First-principles data

Q: What does r2SCAN give for the v<sub>Ta</sub> defect in TaAl<sub>3</sub> (I4/mmm, tetragonal) (D022 structure) (remark: this method missed its lab check on diffusion in compounds)?
A: The effective formation energy (stoichiometric crystal at 300 °C) is 1.41 eV.

Q: What does RPBE give for the Si atom adsorbed on the mixed Si–Ti termination of FeB-type TiSi(101) (ideal cut, lowest-energy termination) (remark: not checked against measurements)?
A: The effective formation energy (against the bulk, stoichiometric crystal at 300 °C) is 0.29 eV.

Q: What does PBEsol give for the silicon vacancy on the rhodium/silicon-terminated (100) face of B20-type RhSi (ideal cut, lowest-energy termination) (remark: not checked against measurements)?
A: The effective formation energy (against the bulk, stoichiometric crystal at 300 °C) is 0.87 eV.

Q: What does RPBE give for the Zr adatom on the mixed Si/Zr-terminated Zr<sub>2</sub>Si(101) surface (CuAl<sub>2</sub> structure) (ideal cut, lowest-energy termination) (remark: not checked against measurements; uses lower magnetic states in which it wasn't relaxed; this ideal face wouldn't be stable in equilibrium)?
A: The effective formation energy (against the bulk, stoichiometric crystal at 300 °C) is 0.64 eV.

Q: What does RPBE give for the Al adatom on Al-terminated L10 TiAl(111) (ideal cut, lowest-energy termination) (remark: not checked against measurements; uses lower magnetic states in which it wasn't relaxed; this ideal face wouldn't be stable in equilibrium)?
A: The effective formation energy (against the bulk, stoichiometric crystal at 300 °C) is -0.22 eV.

Q: What does RPBE give for the Sc vacancy on the Si-terminated (110) surface of CrB-type ScSi (ideal cut, lowest-energy termination) (remark: not checked against measurements; its lowest form is 2 × Si vacancy plus Sc vacancy plus 2 × Si adatom; a lower form of the defect may exist; uses lower magnetic states in which it wasn't relaxed; this ideal face wouldn't be stable in equilibrium)?
A: The effective formation energy (against the bulk, stoichiometric crystal at 300 °C) is 1.14 eV.

Task: estimate the PBEsol result for the Ti vacancy on Si-terminated C49 TiSi2(021) (ideal cut) (remark: not checked against measurements; its lowest form is Si vacancy plus Ti vacancy plus Si adatom; another, rearranged cut of this plane is lower; this ideal face wouldn't be stable in equilibrium).
Answer: effective formation energy (against the bulk, stoichiometric crystal at 300 °C) 0.79 eV

Task: estimate the PBEsol result for the Zr adatom on Al-terminated D023 Al3Zr(101) (ideal cut, lowest-energy termination) (remark: not checked against measurements; its lowest form is Zr on Al's site plus Al adatom; uses lower magnetic states in which it wasn't relaxed).
Answer: effective formation energy (against the bulk, stoichiometric crystal at 300 °C) 1.63 eV